DFT results

| crystal | space group | theory | DMC correction to the cohesive energy [eV per atom] |
|---|---|---|---|
| CsRbKP | F-43m | diffusion Monte Carlo on cohesion (with LDA's fixed nodes, against r2SCAN) | 0.04 |
| T2-MgAl2C2 | - | diffusion Monte Carlo on cohesion (with LDA's fixed nodes, against r2SCAN) | -0.08 |
| BaMg2Sb2 | P-3m1 | diffusion Monte Carlo on cohesion (with LDA's fixed nodes, against r2SCAN) | -0.09 |
| BaAs2O6 | P-31m | diffusion Monte Carlo on cohesion (with LDA's fixed nodes, against r2SCAN) | 0.04 |
| zircon-type scandium orthophosphate | - | diffusion Monte Carlo on cohesion (with LDA's fixed nodes, against r2SCAN) | -0.03 |
| diiodine hexaoxide | C2/m | diffusion Monte Carlo on cohesion (with LDA's fixed nodes, against r2SCAN+rVV10) | -0.40 |
| Y7ScO12 | R-3 | diffusion Monte Carlo on cohesion (with LDA's fixed nodes, against r2SCAN) | 0.09 |
| cubic sodium antimonide | Fm-3m | diffusion Monte Carlo on cohesion (with LDA's fixed nodes, against r2SCAN+rVV10) | -0.06 |
| chlorine trifluoride | Imm2 | diffusion Monte Carlo on cohesion (with LDA's fixed nodes, against r2SCAN+rVV10) | -0.28 |
| zirconium dibromide | R3m | diffusion Monte Carlo on cohesion (with LDA's fixed nodes, against r2SCAN+rVV10) | -0.05 |
| IBr | Cmcm | diffusion Monte Carlo on cohesion (with LDA's fixed nodes, against r2SCAN+rVV10) | -0.19 |
| MgAs4 | P41212 | diffusion Monte Carlo on cohesion (with LDA's fixed nodes, against r2SCAN+rVV10) | -0.13 |
| chlorine pentafluoride | Cmc21 | diffusion Monte Carlo on cohesion (with LDA's fixed nodes, against r2SCAN+rVV10) | -0.32 |
| zircon (ZrSiO4) | - | diffusion Monte Carlo on cohesion (with LDA's fixed nodes, against r2SCAN) | 0.11 |
| Li4SiS4 | Pnma | diffusion Monte Carlo on cohesion (with LDA's fixed nodes, against r2SCAN) | 0.05 |
| Li3Sc(BO3)2 | P21/c | diffusion Monte Carlo on cohesion (with LDA's fixed nodes, against r2SCAN) | -0.01 |
| downeyite (selenium(IV) oxide) | - | diffusion Monte Carlo on cohesion (with LDA's fixed nodes, against r2SCAN+rVV10) | -0.26 |
| α-TeO2 | P41212 | diffusion Monte Carlo on cohesion (with LDA's fixed nodes, against r2SCAN+rVV10) | -0.38 |
| cubic dicalcium silicide | - | diffusion Monte Carlo on cohesion (with LDA's fixed nodes, against r2SCAN+rVV10) | -0.40 |
| tetraphosphorus triselenide | R3 | diffusion Monte Carlo on cohesion (with LDA's fixed nodes, against r2SCAN+rVV10) | -0.18 |
| Ca3SbN | Pm-3m | diffusion Monte Carlo on cohesion (with LDA's fixed nodes, against r2SCAN) | -0.19 |
| Be9Al2As8 | P-4 | diffusion Monte Carlo on cohesion (with LDA's fixed nodes, against r2SCAN) | -0.23 |
| Ca4SbPO | I4mm | diffusion Monte Carlo on cohesion (with LDA's fixed nodes, against r2SCAN) | -0.19 |
| Rb2SF6 | C2/m | diffusion Monte Carlo on cohesion (with LDA's fixed nodes, against r2SCAN) | -0.09 |